PdF4 [Fdd2], +2.4% equibiaxial strain in (001); r2SCAN+D3(BJ)-ATM (remark: doubtful); mean electronic dielectric constant ε_∞ 4.158; directionally averaged long-wavelength refractive index 2.039
Cs2Pb2O3 [R-3m]; GAM; directional harmonic mean hole mass ⟨1/m_h*⟩⁻¹ 0.362 m_0; arithmetic mean of the Voigt and Reuss shear moduli 12.46 GPa; modulus of elasticity (Hill average) 30.57 GPa; elastic stiffness c11 52.86 GPa; elastic stiffness c12 14.86 GPa